Crystal	Case	Theory	Remark	Log10 of the uptake rate on Mo(110) over that on Si3N4 (150 °C)	Log10 of the uptake rate on Mo(110) over that on Si3N4 (250 °C)	Log10 of the uptake rate on Mo(110) over that on Si3N4 (350 °C)
pristine Mo(110) compared with an amorphous Si3N4 surface carrying 4.3 NH2 and 4.3 NH groups per nm²	initial uptake of Mo(CO)6 after the inhibitor CF3COOH (100 Pa; a layer with a one-molecule gap in each cell wherever it stays), at 10 Pa precursor	transition-state theory on r²SCAN+rVV10 (no better than guessing on published processes)	this method missed its lab check on sticking probabilities; first steps on ideal surfaces, not a film's selectivity; one patch of a glass that a learned potential made; the slab has a lower form; this approach missed its lab check on selectivity; uptake on Mo(110) is rough; uptake on Si3N4 may be too high	6.9	6.0	5.1